Compound  Symmetry  System  Method  Share of the ballistic conductance carried by surface states (over 75% of their weight within 5 Å of the surface) [%]
Cu2Al3 intermetallic  P-3m1  self-supporting film (orientation (10-10), thickness 2.91 nm), thickness 25 atomic layers, two Al-terminated surfaces, T = 300 K, I ∥ [1-210], resolved by atomic-sphere weights  DFT (r2SCAN)  9
tungsten silicide WSi2  I4/mmm  self-supporting film (orientation (001), thickness 3.12 nm), 24 atomic layers thick, Si surface and W subsurface layers 1.29 Å apart on each side before relaxation, [010] transport at 300 K, resolved by projection onto atom-centered spheres  DFT (r2SCAN)  35
Ni2Al3 intermetallic  P-3m1  self-supporting film (orientation (10-10), thickness 2.84 nm), thickness 25 atomic layers, two Al-terminated surfaces, T = 300 K, I ∥ [1-210], resolved by atomic-sphere weights  DFT (r2SCAN)  0.0